Simulation summary

a bilayer of α-In2Se3-type In2S3 (fourfold side down) on α-In2Se3-type In2S3 (fourfold side up) in AcBbA AcCbA stacking, sites lettered from the bottom, anions in capitals by rev-vdW-DF2 (remark: not checked against measurements; a layer's own planes slip at some shifts, so it may keep its form only by symmetry; sensitive to the choice of valence shells) → energy relative to AcBbA BaAcB stacking 86.13 meV per unit cell, interlayer distance between facing atomic planes 3.689 angstrom
bilayer of α-In2Se3-type Ga2S3 (fourfold side down) on α-In2Se3-type Ga2S3 (fourfold side up) in AcBbA AcCbA stacking, site order: bottom to top, uppercase = anion by optB86b-vdW (remark: not checked against measurements; sensitive to the choice of valence shells) → energy relative to AcBbA BaAcB stacking 67.44 meV per unit cell, interlayer distance between facing atomic planes 3.755 angstrom
bilayer of α-In2Se3 (fourfold side down) on α-In2Se3 (fourfold side up) midway between AcBbA BaAcB and AcBbA CbBaC stacking, site order: bottom to top, uppercase = anion by optB86b-vdW (remark: not checked against measurements; sensitive to the choice of valence shells) → energy relative to AcBbA BaAcB stacking 16.33 meV per unit cell, interlayer distance between facing atomic planes 3.164 angstrom